First-principles data

According to HISS, B2 NiMn [Pm-3m, #221] (+4.5% uniaxial deformation along [111], cell otherwise fixed) (remark: without LO-TO splitting) has an ω_max(Γ) of 254 cm⁻¹.
At the Stillinger-Weber (force field) level, trigonal CdHgZn2S4 [P3m1, #156] (remark: without LO-TO splitting) shows an ω_max(Γ) of 449 cm⁻¹.
At the HSE06 level, hexagonal FeAl2Si [P6_3/mmc, #194] (remark: without LO-TO splitting) shows an ω_max(Γ) of 422 cm⁻¹.
According to PBEsol, ScPdAg [Cmcm] (+4.5% shear strain between [010] and [100]) (remark: without LO-TO splitting) has an ω_max(Γ) of 250 cm⁻¹.
At the PBEsol level, rhombohedral Mg2AsSbO6 [R-3, #148] (remark: without LO-TO splitting) shows an ω_max(Γ) of 614 cm⁻¹.
According to HSE06, tetragonal CaFeMnGe2 [I-4m2, #119] (remark: without LO-TO splitting) has an ω_max(Γ) of 238 cm⁻¹.
At the r2SCAN+D3(BJ) level, rhombohedral Rb2ZrCl6 [R-3, #148] (ε_biax = +2.4% in the (11-20) plane) (remark: without LO-TO splitting) shows an ω_max(Γ) of 329 cm⁻¹.
According to PBEsol+SOC, cubic MgTiAuZn [F-43m, #216] (lattice fixed to that of MgZrAuZn) (remark: without LO-TO splitting) has an ω_max(Γ) of 233 cm⁻¹.
At the PET-OMat-S (machine-learned potential) level, In2Al4AsSb5 [P3m1] (on the lattice of Ga2Al4AsSb5) (remark: without LO-TO splitting) shows an ω_max(Γ) of 361 cm⁻¹.
According to PET-MAD-S 1.6 (machine-learned potential), monoclinic Cu2CdGeSSe3 [Cm, #8] (pressure: 3 GPa) (remark: without LO-TO splitting) has an ω_max(Γ) of 348 cm⁻¹.
At the HSE06 level, trigonal RbInMo2O8 [P-3m1, #164] (remark: without LO-TO splitting) shows an ω_max(Γ) of 1011 cm⁻¹.
At the PBEsol level, monoclinic CuBOSe [Cc, #9] (remark: without LO-TO splitting) shows an ω_max(Γ) of 1146 cm⁻¹.
According to PBEsol, Ti3WRu4 [P4/mmm] (remark: without LO-TO splitting) has an ω_max(Γ) of 350 cm⁻¹.
At the PBEsol level, tetragonal SiSn [P-4m2, #115] (remark: without LO-TO splitting) shows an ω_max(Γ) of 397 cm⁻¹.
According to PBEsol, cubic Cs2PtH6 [Fm-3m, #225] (remark: without LO-TO splitting) has an ω_max(Γ) of 2104 cm⁻¹.
According to PBEsol, rhombohedral GeSi9 [R3m, #160] (remark: without LO-TO splitting) has an ω_max(Γ) of 503 cm⁻¹.